Q: What does r2SCAN give for tetragonal BeZnSi₂P₄ [I4̄, No. 82]?
A: The m_pol (holes) is 0.48 m0.

Q: What does r2SCAN+rVV10 and r2SCAN give for LaAuTe2 [Pbcm]?
A: The m_pol (holes) is 0.49 m0.

Task: estimate the r2SCAN+rVV10 and r2SCAN result for tetragonal Zn₂SnSe₄ [I4̄2m, No. 121].
Answer: m_pol (holes) 0.83 m0

Q: What does r2SCAN+rVV10 and r2SCAN give for tetragonal MgGa₂SnAs₄ [I4̄2m, No. 121]?
A: The m_pol (holes) is 0.43 m0.

Task: estimate the r2SCAN+rVV10 and r2SCAN result for triclinic ZnIn₂Te₂Se₂ [P1, No. 1].
Answer: m_pol (holes) 0.38 m0

Q: What does r2SCAN give for stannite CuZn2GaSe4 [I-42m]?
A: The m_pol (holes) is 0.72 m0.

Q: What does r2SCAN give for monoclinic Ho₂Te₄O₁₁ [C2/c, No. 15]?
A: The m_pol (holes) is 7.0 m0.

Q: What does r2SCAN+rVV10 and r2SCAN give for monoclinic Al₂Te₃ [Cc, No. 9]?
A: The m_pol (holes) is 0.68 m0.